Simulation summary

FePd7 [Fm-3m]; HSE06; volume 15 Å³ per atom
tetragonal Fr3YF6 [I4/m]; r²SCAN; formation energy -3.5 eV per atom
monoclinic In2BiSbS2 [Cm], uniaxial strain ∥ [010]: -3%, transverse dimensions constant; DD-r2SCANH; calculated band gap 1.5 eV
monoclinic CsK3Au2Bi2 [Pm]; PBEsol (remark: without LO-TO splitting); highest zone-center phonon 153 cm⁻¹
trigonal InGa3PAs3 [P3m1]; HSE06; volume 24 Å³ per atom
GaAl4N2P3 [I-4m2], -2.4% biaxial strain in the (001) plane; r²SCAN (remark: without LO-TO splitting); highest zone-center phonon 642 cm⁻¹
Mo3Rh2Pt [P4/mmm]; r²SCAN; phonon-limited resistivity at 300 K 13 μΩ cm
tetragonal Cs2GeCl2Br2 [I4/mmm]; SevenNet-0 (machine-learned potential); elastic constant C44 0.59 GPa; Poisson's ratio (Hill average) 0.377; longitudinal speed of sound in a polycrystal 2.334 km/s; transverse speed of sound in a polycrystal 1.036 km/s; elastic Debye temperature 104.8 K
rhombohedral BaMgC2O6 [R-3], constrained to the SrMgC2O6 lattice; HSEsol; calculated band gap 6.2 eV
tetragonal InGa2 [I41/amd]; SCAN+rVV10; density of states within about 0.4 eV of the Fermi level 0.409 states/eV per atom
tetragonal Rb5AgSOTe [P4mm]; SevenNet-l3i5 (machine-learned potential); shear modulus (Hill average) 2.76 GPa; Young's modulus (Hill average) 7.79 GPa; elastic constant C11 23.44 GPa; elastic constant C12 6.47 GPa; elastic constant C13 11.48 GPa; elastic constant C33 28.00 GPa
NbSn2S2Se4 [P3m1]; r2SCAN+rVV10; density of states within about 0.2 eV of the Fermi level 0.266 states/eV per atom